Simulation summary

Y<sub>2</sub>CdP<sub>2</sub>Br<sub>2</sub> [R3m] by DFT (LDA) (remark: doubtful: the gap is so narrow that the bands may be inverted) -> hole effective mass m<sub>h</sub>* harmonically averaged over directions 1.585 mₑ
Ge<sub>3</sub>Si<sub>13</sub> [Cm], +2% uniaxial strain along [100], other dimensions held by GFN1-xTB (tight binding) -> hole effective mass m<sub>h</sub>* harmonically averaged over directions 0.258 mₑ, E<sub>strain</sub> 4.162 meV per atom, stress along the uniaxial loading direction (positive for tension) 2.914 GPa
ZrGeO4 [Cmmm] by DFT (PBEsol) -> hole effective mass m<sub>h</sub>* harmonically averaged over directions 1.700 mₑ
Cd₆SeSTe₄ [P3], uniaxial strain ε = +1.2% along [11̄00] by DFT (LDA) (remark: doubtful: the gap is so narrow that the bands may be inverted) -> hole effective mass m<sub>h</sub>* harmonically averaged over directions 0.134 mₑ
RbLiFBr [R3m] by RPBE (remark: doubtful) -> hole effective mass m<sub>h</sub>* harmonically averaged over directions 1.613 mₑ
SiGe [P2<sub>1</sub>/m] by GFN1-xTB (tight binding) -> hole effective mass m<sub>h</sub>* harmonically averaged over directions 0.172 mₑ
Cd<sub>5</sub>S<sub>4</sub>Se [Imm2], +2.4% uniaxial strain along [001] by DFT (PBEsol) -> hole effective mass m<sub>h</sub>* harmonically averaged over directions 0.257 mₑ, E<sub>strain</sub> 1.184 meV per atom, stress along the uniaxial loading direction (positive for tension) 0.697 GPa
BAl5N5P [P3m1], +2.4% uniaxial strain along [0001] by DFT (LDA) -> hole effective mass m<sub>h</sub>* harmonically averaged over directions 0.393 mₑ, E<sub>strain</sub> 6.391 meV per atom, stress along the uniaxial loading direction (positive for tension) 8.529 GPa
WSe2, sheet, on the lattice of WS2 by DFT (PBE) -> hole effective mass m<sub>h</sub>* harmonically averaged over directions 0.518 mₑ
LaAgTa<sub>2</sub>O<sub>7</sub> [I-4m2], -3% uniaxial strain along [110] by optB88-vdW -> hole effective mass m<sub>h</sub>* harmonically averaged over directions 3.260 mₑ
GaAl6NAs6 [Cm] by DFT (PBEsol) -> hole effective mass m<sub>h</sub>* harmonically averaged over directions 0.209 mₑ
HfTiS<sub>4</sub>, two-dimensional structure by DFT (r2SCAN) -> hole effective mass m<sub>h</sub>* harmonically averaged over directions 0.216 mₑ